DFT results

Within r2SCAN+rVV10, Na2S(111) on a Te4O9(0001) substrate is found to have a W_sep of 0.61 J/m^2, a minimum distance across the interface d_min of 2.32 Å and an interfacial dipole shift of -1.22 eV.
Fm-3m LaMg3(111) on Fm-3m RaF2(111) was studied in r2SCAN+rVV10 (remark: this method failed a lab check: work of separation), where its W_sep equals 0.77 J/m^2.
Within r2SCAN+rVV10, NdAlO3(10-11) on a CdCl2(0001) substrate is found to have a W_sep of 0.29 J/m^2, a minimum distance across the interface d_min of 3.02 Å and an interfacial dipole shift of 0.23 eV.
Within r2SCAN+rVV10, ScAlN2(010) [wurtzite (10-10)] on a SrZrN2(10-14) substrate is found to have a W_sep of 1.48 J/m^2, a minimum distance across the interface d_min of 2.28 Å and an interfacial dipole shift of 0.57 eV.
Within r2SCAN+rVV10, Ia-3 Dy2O3(110) on P-3m1 Rb2PtC2(10-10) is found to have a W_sep of 0.82 J/m^2, a minimum distance across the interface d_min of 2.52 Å and an interfacial dipole shift of 1.80 eV.
NaTmS2(0001) on an InGaO3(10-10) substrate was studied in r2SCAN+rVV10, where its W_sep equals 0.54 J/m^2, its minimum distance across the interface d_min equals 2.30 Å and its interfacial dipole shift equals -1.67 eV.
Within r2SCAN+rVV10, Pnma TiSi(001) on P42/m PdS(110) (remark: this method failed a lab check: work of separation) is found to have a W_sep of 1.98 J/m^2.
TaNi2(001) on a LaCuO2(01-12) substrate was studied in r2SCAN+rVV10 (remark: this method failed a lab check: work of separation), where its W_sep equals 1.98 J/m^2.
Within r2SCAN+rVV10, Mg3Sb2(0001) on a cubic HfO2(111) substrate is found to have a W_sep of 0.79 J/m^2, a minimum distance across the interface d_min of 1.96 Å and an interfacial dipole shift of 0.38 eV.
Within r2SCAN+rVV10, MgSe(100) on a CsAu(100) substrate is found to have a W_sep of 0.42 J/m^2, a minimum distance across the interface d_min of 2.70 Å and an interfacial dipole shift of -0.17 eV.
NbIr(101) on a Bi2O2Te(112) substrate was studied in r2SCAN+rVV10 (remark: this method failed a lab check: work of separation), where its W_sep equals 2.14 J/m^2.
Within r2SCAN+rVV10, Pnma NiSi(011) on Cmmm Nb5B6(010) is found to have a W_sep of 4.54 J/m^2, a minimum distance across the interface d_min of 2.21 Å and a contact potential difference Φ(film) − Φ(substrate) of 0.80 eV.
Cu2MgSiS4(010) on a Cs2ZrCl6(111) substrate was studied in r2SCAN+rVV10, where its W_sep equals 0.27 J/m^2, its minimum distance across the interface d_min equals 3.06 Å and its interfacial dipole shift equals 0.65 eV.
MoSi2(110) on a BaCu2S2(001) substrate was studied in r2SCAN+rVV10 (remark: this method failed a lab check: work of separation), where its W_sep equals 2.12 J/m^2.
Within r2SCAN+rVV10, C2/m Nb2Se(100) on I41/amd TaBO4(110) (remark: this method failed a lab check: work of separation) is found to have a W_sep of 1.11 J/m^2.
Within r2SCAN+rVV10, Co(0001) on HfO2(100) (polar orthorhombic hafnia structure) (remark: this method failed a lab check: a work of adhesion's change between two substrates) is found to have a W_sep of 1.40 J/m^2, a work of adhesion (capped at twice the metal surface energy) of 1.40 J/m^2 and a contact angle (CA) of 117 degrees.
Within r2SCAN+rVV10, Pd2Si(10-10) on a Cu2HgSiSe4(110) substrate (remark: this method failed a lab check: work of separation) is found to have a W_sep of 1.07 J/m^2.
Within r2SCAN+rVV10, TiSi2(111) [Fddd] on a BaAg5(10-10) substrate is found to have a W_sep of 1.72 J/m^2, a minimum distance across the interface d_min of 2.40 Å and a contact potential difference Φ(film) − Φ(substrate) of 1.73 eV.
Ag2ZnSnS4(001) on a SiGe(110) substrate was studied in r2SCAN+rVV10, where its W_sep equals 0.57 J/m^2, its minimum distance across the interface d_min equals 2.49 Å and its interfacial dipole shift equals 0.17 eV.
P63mc CdSe(11-20) on P21 HfZrO4(001) [ferroelectric hafnia (100)] was studied in r2SCAN+rVV10, where its W_sep equals 0.64 J/m^2, its minimum distance across the interface d_min equals 2.28 Å and its interfacial dipole shift equals -0.41 eV.
Within r2SCAN+rVV10, NaCl(100) on a Ge(100) substrate is found to have a W_sep of 0.37 J/m^2, a minimum distance across the interface d_min of 2.91 Å and an interfacial dipole shift of -1.59 eV.
ZrCoBi(110) on a ZrS3(001) substrate was studied in r2SCAN+rVV10, where its W_sep equals 1.24 J/m^2, its minimum distance across the interface d_min equals 2.29 Å and its interfacial dipole shift equals -1.05 eV.
4H SiC(10-10) on Pm-3m RbHgF3(100) was studied in r2SCAN+rVV10, where its W_sep equals 3.20 J/m^2, its minimum distance across the interface d_min equals 1.61 Å and its interfacial dipole shift equals -0.43 eV.
NbSe2(0001) on a Ta2O5(111) substrate was studied in r2SCAN+rVV10 (remark: this method failed a lab check: work of separation), where its W_sep equals 0.39 J/m^2.